Crystal	Case	Functional	Remark	Result
wurtzite AlN with Mg on 16.7% of the cation sites and Zr on 16.7% of the cation sites	(0001) film at -2% biaxial strain, one quasi-random Al32Mg8Zr8N48 cell, single domain	LDA	not checked against measurements	elastic stiffness coefficient c11 (Voigt notation) 314 GPa; elastic stiffness coefficient c12 (Voigt notation) 157 GPa; elastic stiffness coefficient c13 (Voigt notation) 129 GPa; elastic stiffness coefficient c33 (Voigt notation) 270 GPa; elastic stiffness coefficient c44 (Voigt notation) 80 GPa
wurtzite-type GaN with magnesium substituted on 25% and molybdenum on 8.33% of the cation sites	0 GPa, Ga<sub>32</sub>Mg<sub>12</sub>Mo<sub>4</sub>N<sub>48</sub> quasirandom supercell, single configuration, one polar domain	r2SCAN+rVV10	not checked against measurements; the gap is narrow, which makes responses unsure	elastic stiffness coefficient c11 (Voigt notation) 273 GPa; elastic stiffness coefficient c12 (Voigt notation) 114 GPa; elastic stiffness coefficient c13 (Voigt notation) 94 GPa; elastic stiffness coefficient c33 (Voigt notation) 275 GPa; elastic stiffness coefficient c44 (Voigt notation) 74 GPa
Al,F-codoped polar orthorhombic ZrO<sub>2</sub> (Pca2₁) with Al on 12.5% of cation sites and F on 6.25% of anion sites	stress-free, one Zr<sub>28</sub>Al<sub>4</sub>O<sub>60</sub>F<sub>4</sub> SQS, monodomain, 1 = long axis, 3 = polarization direction with fluorite as the nonpolar reference	r2SCAN	not checked against measurements; the polar phase is strongly distorted; a more distorted form of the stress-free polar phase is lower	elastic stiffness coefficient c11 (Voigt notation) 224 GPa; elastic stiffness coefficient c22 (Voigt notation) 367 GPa; elastic stiffness coefficient c33 (Voigt notation) 348 GPa; elastic stiffness coefficient c23 (Voigt notation) 138 GPa; elastic stiffness coefficient c13 (Voigt notation) 57 GPa; elastic stiffness coefficient c12 (Voigt notation) 108 GPa
wurtzite ZnO with 8.33% Be on the cation sublattice	(0001)-oriented film at 0% biaxial strain, single Zn<sub>44</sub>Be<sub>4</sub>O<sub>48</sub> special quasirandom structure, monodomain	LDA	not checked against measurements	elastic stiffness coefficient c11 (Voigt notation) 230 GPa; elastic stiffness coefficient c12 (Voigt notation) 138 GPa; elastic stiffness coefficient c13 (Voigt notation) 123 GPa; elastic stiffness coefficient c33 (Voigt notation) 250 GPa; elastic stiffness coefficient c44 (Voigt notation) 42 GPa
polar orthorhombic (Pca21) Hf0.5Zr0.5O2 with uncompensated vacancies on 3.12% of the O sites	(111) film at -2% biaxial strain, one quasi-random Hf16Zr16O62 cell, single domain, axis 1 the long one and 3 along the polarization as counted from fluorite	r2SCAN	not checked against measurements	elastic stiffness coefficient c11 (Voigt notation) 413 GPa; elastic stiffness coefficient c22 (Voigt notation) 400 GPa; elastic stiffness coefficient c33 (Voigt notation) 357 GPa; elastic stiffness coefficient c23 (Voigt notation) 131 GPa; elastic stiffness coefficient c13 (Voigt notation) 128 GPa; elastic stiffness coefficient c12 (Voigt notation) 173 GPa
polar orthorhombic (Pca21) HfO2 with Al on 6.25% of the cation sites, compensating vacancies on 1.56% of the O sites and uncompensated vacancies on 1.56% of the O sites	stress-free, one quasi-random Hf30Al2O62 cell, single domain, axis 1 the long one and 3 along the polarization as counted from fluorite	PBEsol	not checked against measurements	elastic stiffness coefficient c11 (Voigt notation) 344 GPa; elastic stiffness coefficient c22 (Voigt notation) 378 GPa; elastic stiffness coefficient c33 (Voigt notation) 380 GPa; elastic stiffness coefficient c23 (Voigt notation) 129 GPa; elastic stiffness coefficient c13 (Voigt notation) 106 GPa; elastic stiffness coefficient c12 (Voigt notation) 137 GPa
wurtzite AlN with Ca on 16.7% of the cation sites and Zr on 16.7% of the cation sites	(0001) film at 0% biaxial strain, one quasi-random Al32Ca8Zr8N48 cell, single domain	LDA	not checked against measurements	elastic stiffness coefficient c11 (Voigt notation) 266 GPa; elastic stiffness coefficient c12 (Voigt notation) 138 GPa; elastic stiffness coefficient c13 (Voigt notation) 123 GPa; elastic stiffness coefficient c33 (Voigt notation) 207 GPa; elastic stiffness coefficient c44 (Voigt notation) 78 GPa
wurtzite AlN with 6.25% Mg on the cation sublattice compensated by V_N on 2.08% of N sites	0 GPa, Al<sub>45</sub>Mg<sub>3</sub>N<sub>47</sub> quasirandom supercell, single configuration, one polar domain	r2SCAN+rVV10	not checked against measurements	elastic stiffness coefficient c11 (Voigt notation) 371 GPa; elastic stiffness coefficient c12 (Voigt notation) 134 GPa; elastic stiffness coefficient c13 (Voigt notation) 105 GPa; elastic stiffness coefficient c33 (Voigt notation) 337 GPa; elastic stiffness coefficient c44 (Voigt notation) 111 GPa
polar orthorhombic HfO<sub>2</sub> (space group Pca2_1) with 6.25% of the cations replaced by Lu and 6.25% by Nb	stress-free, one Hf<sub>28</sub>Lu<sub>2</sub>Nb<sub>2</sub>O<sub>64</sub> SQS, monodomain, 1 = long axis, 3 = polarization direction with fluorite as the nonpolar reference	r2SCAN+rVV10	not checked against measurements	elastic stiffness coefficient c11 (Voigt notation) 396 GPa; elastic stiffness coefficient c22 (Voigt notation) 409 GPa; elastic stiffness coefficient c33 (Voigt notation) 397 GPa; elastic stiffness coefficient c23 (Voigt notation) 132 GPa; elastic stiffness coefficient c13 (Voigt notation) 116 GPa; elastic stiffness coefficient c12 (Voigt notation) 152 GPa
Ce-doped polar orthorhombic Hf<sub>0.5</sub>Zr<sub>0.5</sub>O<sub>2</sub> (Pca2₁) with Ce on 6.25% of cation sites	(111) film with ε<sub>xx</sub> = ε<sub>yy</sub> = -3% in the film plane, one quasirandom Hf<sub>15</sub>Zr<sub>15</sub>Ce<sub>2</sub>O<sub>64</sub> supercell, monodomain, index 1 for the long axis, index 3 for the polarization direction relative to fluorite	LDA	not checked against measurements	elastic stiffness coefficient c11 (Voigt notation) 452 GPa; elastic stiffness coefficient c22 (Voigt notation) 420 GPa; elastic stiffness coefficient c33 (Voigt notation) 380 GPa; elastic stiffness coefficient c23 (Voigt notation) 151 GPa; elastic stiffness coefficient c13 (Voigt notation) 165 GPa; elastic stiffness coefficient c12 (Voigt notation) 205 GPa
gadolinium-doped ZrO<sub>2</sub> in the polar Pca2_1 phase, Gd on 6.25% of cation sites with compensating V_O on 1.56% of O sites	stress-free, one Zr<sub>30</sub>Gd<sub>2</sub>O<sub>63</sub> SQS, monodomain, 1 = long axis, 3 = polarization direction with fluorite as the nonpolar reference	HSE06	not checked against measurements	elastic stiffness coefficient c11 (Voigt notation) 336 GPa; elastic stiffness coefficient c22 (Voigt notation) 391 GPa; elastic stiffness coefficient c33 (Voigt notation) 396 GPa; elastic stiffness coefficient c23 (Voigt notation) 134 GPa; elastic stiffness coefficient c13 (Voigt notation) 106 GPa; elastic stiffness coefficient c12 (Voigt notation) 135 GPa
polar orthorhombic (Pca21) ZrO2 with Sn on 3.12% of the cation sites	stress-free, one quasi-random Zr31SnO64 cell, single domain, axis 1 the long one and 3 along the polarization as counted from fluorite	LDA	not checked against measurements	elastic stiffness coefficient c11 (Voigt notation) 393 GPa; elastic stiffness coefficient c22 (Voigt notation) 391 GPa; elastic stiffness coefficient c33 (Voigt notation) 371 GPa; elastic stiffness coefficient c23 (Voigt notation) 131 GPa; elastic stiffness coefficient c13 (Voigt notation) 123 GPa; elastic stiffness coefficient c12 (Voigt notation) 162 GPa
orthorhombic Pca2_1 HfO<sub>2</sub> doped with Sn on 6.25% of the cation sites, with uncompensated vacancies on 3.12% of the O sites	stress-free, one Hf<sub>30</sub>Sn<sub>2</sub>O<sub>62</sub> SQS, monodomain, 1 = long axis, 3 = polarization direction with fluorite as the nonpolar reference	LDA	not checked against measurements	elastic stiffness coefficient c11 (Voigt notation) 378 GPa; elastic stiffness coefficient c22 (Voigt notation) 363 GPa; elastic stiffness coefficient c33 (Voigt notation) 363 GPa; elastic stiffness coefficient c23 (Voigt notation) 123 GPa; elastic stiffness coefficient c13 (Voigt notation) 113 GPa; elastic stiffness coefficient c12 (Voigt notation) 138 GPa
strontium-doped HfO<sub>2</sub> in the polar Pca2_1 phase, Sr on 3.12% of cation sites with compensating V_O on 1.56% of O sites	(001) film with ε<sub>xx</sub> = ε<sub>yy</sub> = +3% in the film plane, one quasirandom Hf<sub>31</sub>SrO<sub>63</sub> supercell, monodomain, index 1 for the long axis, index 3 for the polarization direction relative to fluorite	PBEsol	not checked against measurements	elastic stiffness coefficient c11 (Voigt notation) 82 GPa; elastic stiffness coefficient c22 (Voigt notation) 306 GPa; elastic stiffness coefficient c33 (Voigt notation) 303 GPa; elastic stiffness coefficient c23 (Voigt notation) 79 GPa; elastic stiffness coefficient c13 (Voigt notation) 11 GPa; elastic stiffness coefficient c12 (Voigt notation) -4 GPa
wurtzite AlN with Y on 16.7% of the cation sites	(0001) film at -2% biaxial strain, one quasi-random Al40Y8N48 cell, single domain	PBEsol	not checked against measurements	elastic stiffness coefficient c11 (Voigt notation) 316 GPa; elastic stiffness coefficient c12 (Voigt notation) 153 GPa; elastic stiffness coefficient c13 (Voigt notation) 123 GPa; elastic stiffness coefficient c33 (Voigt notation) 305 GPa; elastic stiffness coefficient c44 (Voigt notation) 77 GPa
wurtzite-type AlN with zinc substituted on 16.7% and silicon on 16.7% of the cation sites	(0001)-oriented film at -3% biaxial strain, single Al<sub>32</sub>Zn<sub>8</sub>Si<sub>8</sub>N<sub>48</sub> special quasirandom structure, monodomain	r2SCAN	not checked against measurements	elastic stiffness coefficient c11 (Voigt notation) 441 GPa; elastic stiffness coefficient c12 (Voigt notation) 180 GPa; elastic stiffness coefficient c13 (Voigt notation) 113 GPa; elastic stiffness coefficient c33 (Voigt notation) 464 GPa; elastic stiffness coefficient c44 (Voigt notation) 101 GPa
wurtzite AlN with 33.3% Lu on the cation sublattice	(0001)-oriented film at -1% biaxial strain, single Al<sub>32</sub>Lu<sub>16</sub>N<sub>48</sub> special quasirandom structure, monodomain	LDA	not checked against measurements	elastic stiffness coefficient c11 (Voigt notation) 290 GPa; elastic stiffness coefficient c12 (Voigt notation) 150 GPa; elastic stiffness coefficient c13 (Voigt notation) 136 GPa; elastic stiffness coefficient c33 (Voigt notation) 238 GPa; elastic stiffness coefficient c44 (Voigt notation) 80 GPa
wurtzite AlN with Sr on 4.17% of the cation sites and Si on 4.17% of the cation sites	stress-free, one quasi-random Al44Sr2Si2N48 cell, single domain	r2SCAN	not checked against measurements	elastic stiffness coefficient c11 (Voigt notation) 371 GPa; elastic stiffness coefficient c12 (Voigt notation) 133 GPa; elastic stiffness coefficient c13 (Voigt notation) 106 GPa; elastic stiffness coefficient c33 (Voigt notation) 361 GPa; elastic stiffness coefficient c44 (Voigt notation) 111 GPa
Si-substituted wurtzite AlN (cation-site fraction 6.25%) with compensating cation vacancies (cation-site fraction 2.08%)	(0001)-oriented film at +3% biaxial strain, single Al<sub>44</sub>Si<sub>3</sub>N<sub>48</sub> special quasirandom structure, monodomain	r2SCAN+rVV10	not checked against measurements	elastic stiffness coefficient c11 (Voigt notation) 342 GPa; elastic stiffness coefficient c12 (Voigt notation) 94 GPa; elastic stiffness coefficient c13 (Voigt notation) 101 GPa; elastic stiffness coefficient c33 (Voigt notation) 285 GPa; elastic stiffness coefficient c44 (Voigt notation) 128 GPa
wurtzite ZnO with Cd on 25% of the cation sites	(0001) film at +3% biaxial strain, one quasi-random Zn36Cd12O48 cell, single domain	r2SCAN+rVV10	not checked against measurements	elastic stiffness coefficient c11 (Voigt notation) 182 GPa; elastic stiffness coefficient c12 (Voigt notation) 116 GPa; elastic stiffness coefficient c13 (Voigt notation) 104 GPa; elastic stiffness coefficient c33 (Voigt notation) 128 GPa; elastic stiffness coefficient c44 (Voigt notation) 37 GPa
wurtzite Al<sub>0.83</sub>Sc<sub>0.17</sub>N with 50% Ga on the cation sublattice	0 GPa, Ga<sub>24</sub>Al<sub>16</sub>Sc<sub>8</sub>N<sub>48</sub> quasirandom supercell, single configuration, one polar domain	LDA	not checked against measurements	elastic stiffness coefficient c11 (Voigt notation) 328 GPa; elastic stiffness coefficient c12 (Voigt notation) 146 GPa; elastic stiffness coefficient c13 (Voigt notation) 124 GPa; elastic stiffness coefficient c33 (Voigt notation) 305 GPa; elastic stiffness coefficient c44 (Voigt notation) 89 GPa
polar orthorhombic ZrO<sub>2</sub> (space group Pca2_1) with 3.12% of the cations replaced by Sr and 6.25% by Ta	stress-free, one Zr<sub>29</sub>Ta<sub>2</sub>SrO<sub>64</sub> SQS, monodomain, 1 = long axis, 3 = polarization direction with fluorite as the nonpolar reference	r2SCAN	not checked against measurements	elastic stiffness coefficient c11 (Voigt notation) 332 GPa; elastic stiffness coefficient c22 (Voigt notation) 373 GPa; elastic stiffness coefficient c33 (Voigt notation) 363 GPa; elastic stiffness coefficient c23 (Voigt notation) 123 GPa; elastic stiffness coefficient c13 (Voigt notation) 97 GPa; elastic stiffness coefficient c12 (Voigt notation) 129 GPa
wurtzite Al0.67Sc0.33N with Si on 8.33% of the cation sites and C on 8.33% of the anion sites	stress-free, one quasi-random Al28Sc16Si4C4N44 cell, single domain	HSE06	not checked against measurements	elastic stiffness coefficient c11 (Voigt notation) 318 GPa; elastic stiffness coefficient c12 (Voigt notation) 155 GPa; elastic stiffness coefficient c13 (Voigt notation) 132 GPa; elastic stiffness coefficient c33 (Voigt notation) 210 GPa; elastic stiffness coefficient c44 (Voigt notation) 110 GPa
scandium-doped ZrO<sub>2</sub> in the polar Pca2_1 phase, Sc on 6.25% of cation sites with compensating V_O on 1.56% of O sites	(001) film with ε<sub>xx</sub> = ε<sub>yy</sub> = -3% in the film plane, one quasirandom Zr<sub>30</sub>Sc<sub>2</sub>O<sub>63</sub> supercell, monodomain, index 1 for the long axis, index 3 for the polarization direction relative to fluorite	r2SCAN	not checked against measurements	elastic stiffness coefficient c11 (Voigt notation) 440 GPa; elastic stiffness coefficient c22 (Voigt notation) 387 GPa; elastic stiffness coefficient c33 (Voigt notation) 423 GPa; elastic stiffness coefficient c23 (Voigt notation) 161 GPa; elastic stiffness coefficient c13 (Voigt notation) 139 GPa; elastic stiffness coefficient c12 (Voigt notation) 212 GPa
erbium-doped Hf<sub>0.5</sub>Zr<sub>0.5</sub>O<sub>2</sub> in the polar Pca2_1 phase, Er on 12.5% of cation sites with compensating V_O on 3.12% of O sites	stress-free, one Hf<sub>14</sub>Zr<sub>14</sub>Er<sub>4</sub>O<sub>62</sub> SQS, monodomain, 1 = long axis, 3 = polarization direction with fluorite as the nonpolar reference	r2SCAN	not checked against measurements	elastic stiffness coefficient c11 (Voigt notation) 326 GPa; elastic stiffness coefficient c22 (Voigt notation) 380 GPa; elastic stiffness coefficient c33 (Voigt notation) 384 GPa; elastic stiffness coefficient c23 (Voigt notation) 131 GPa; elastic stiffness coefficient c13 (Voigt notation) 108 GPa; elastic stiffness coefficient c12 (Voigt notation) 138 GPa
wurtzite ZnO with 8.33% Ca on the cation sublattice	(0001)-oriented film at -1% biaxial strain, single Zn<sub>44</sub>Ca<sub>4</sub>O<sub>48</sub> special quasirandom structure, monodomain	LDA	not checked against measurements	elastic stiffness coefficient c11 (Voigt notation) 209 GPa; elastic stiffness coefficient c12 (Voigt notation) 137 GPa; elastic stiffness coefficient c13 (Voigt notation) 125 GPa; elastic stiffness coefficient c33 (Voigt notation) 223 GPa; elastic stiffness coefficient c44 (Voigt notation) 34 GPa
polar orthorhombic Hf<sub>0.5</sub>Zr<sub>0.5</sub>O<sub>2</sub> (space group Pca2_1) with 6.25% of the cations replaced by La and 6.25% by Ta	(001) film with ε<sub>xx</sub> = ε<sub>yy</sub> = -2% in the film plane, one quasirandom Hf<sub>14</sub>Zr<sub>14</sub>La<sub>2</sub>Ta<sub>2</sub>O<sub>64</sub> supercell, monodomain, index 1 for the long axis, index 3 for the polarization direction relative to fluorite	PBEsol	not checked against measurements	elastic stiffness coefficient c11 (Voigt notation) 414 GPa; elastic stiffness coefficient c22 (Voigt notation) 389 GPa; elastic stiffness coefficient c33 (Voigt notation) 393 GPa; elastic stiffness coefficient c23 (Voigt notation) 152 GPa; elastic stiffness coefficient c13 (Voigt notation) 143 GPa; elastic stiffness coefficient c12 (Voigt notation) 189 GPa
Ga-substituted wurtzite Zn<sub>0.67</sub>Mg<sub>0.33</sub>O (cation-site fraction 12.5%) with compensating cation vacancies (cation-site fraction 6.25%)	0 GPa, Zn<sub>23</sub>Mg<sub>16</sub>Ga<sub>6</sub>O<sub>48</sub> quasirandom supercell, single configuration, one polar domain	PBEsol	not checked against measurements	elastic stiffness coefficient c11 (Voigt notation) 177 GPa; elastic stiffness coefficient c12 (Voigt notation) 100 GPa; elastic stiffness coefficient c13 (Voigt notation) 89 GPa; elastic stiffness coefficient c33 (Voigt notation) 135 GPa; elastic stiffness coefficient c44 (Voigt notation) 39 GPa
Pca21-phase ZrO<sub>2</sub> doped with 6.25% Al and 3.12% Ge (cation-site basis) and containing 1.56% compensating O vacancies (O-site basis)	stress-free, one Zr<sub>29</sub>Al<sub>2</sub>GeO<sub>63</sub> SQS, monodomain, 1 = long axis, 3 = polarization direction with fluorite as the nonpolar reference	LDA	not checked against measurements; the polar phase is strongly distorted	elastic stiffness coefficient c11 (Voigt notation) 331 GPa; elastic stiffness coefficient c22 (Voigt notation) 392 GPa; elastic stiffness coefficient c33 (Voigt notation) 403 GPa; elastic stiffness coefficient c23 (Voigt notation) 142 GPa; elastic stiffness coefficient c13 (Voigt notation) 117 GPa; elastic stiffness coefficient c12 (Voigt notation) 139 GPa
wurtzite-type Al<sub>0.75</sub>Sc<sub>0.25</sub>N with magnesium substituted on 8.33% and titanium on 8.33% of the cation sites	0 GPa, Al<sub>28</sub>Sc<sub>12</sub>Ti<sub>4</sub>Mg<sub>4</sub>N<sub>48</sub> quasirandom supercell, single configuration, one polar domain	PBEsol	not checked against measurements	elastic stiffness coefficient c11 (Voigt notation) 287 GPa; elastic stiffness coefficient c12 (Voigt notation) 146 GPa; elastic stiffness coefficient c13 (Voigt notation) 131 GPa; elastic stiffness coefficient c33 (Voigt notation) 172 GPa; elastic stiffness coefficient c44 (Voigt notation) 95 GPa
polar orthorhombic (Pca21) Hf0.5Zr0.5O2 with Mo on 12.5% of the cation sites and compensating vacancies on 6.25% of the cation sites	stress-free, one quasi-random Zr14Hf12Mo4O64 cell, single domain, axis 1 the long one and 3 along the polarization as counted from fluorite	LDA	not checked against measurements	elastic stiffness coefficient c11 (Voigt notation) 213 GPa; elastic stiffness coefficient c22 (Voigt notation) 299 GPa; elastic stiffness coefficient c33 (Voigt notation) 270 GPa; elastic stiffness coefficient c23 (Voigt notation) 79 GPa; elastic stiffness coefficient c13 (Voigt notation) 34 GPa; elastic stiffness coefficient c12 (Voigt notation) 87 GPa
Pca21-phase Hf<sub>0.5</sub>Zr<sub>0.5</sub>O<sub>2</sub> doped with 6.25% La and 3.12% Si (cation-site basis) and containing 1.56% compensating O vacancies (O-site basis)	stress-free, one Zr<sub>15</sub>Hf<sub>14</sub>La<sub>2</sub>SiO<sub>63</sub> SQS, monodomain, 1 = long axis, 3 = polarization direction with fluorite as the nonpolar reference	r2SCAN	not checked against measurements	elastic stiffness coefficient c11 (Voigt notation) 313 GPa; elastic stiffness coefficient c22 (Voigt notation) 348 GPa; elastic stiffness coefficient c33 (Voigt notation) 344 GPa; elastic stiffness coefficient c23 (Voigt notation) 124 GPa; elastic stiffness coefficient c13 (Voigt notation) 106 GPa; elastic stiffness coefficient c12 (Voigt notation) 120 GPa